Calculated properties

GGA-PBEsol predicts that Cu2Ni (No. 12) (lattice parameters set to PtCu2 values) has a lowest ω_opt(Γ) (< 0 if imaginary) of 113.4 cm-1. r²SCAN gives InGaBAlAs4 (Pm) (on the lattice of InGaBAlP4) a lowest ω_opt(Γ) (< 0 if imaginary) of 25.96 cm-1.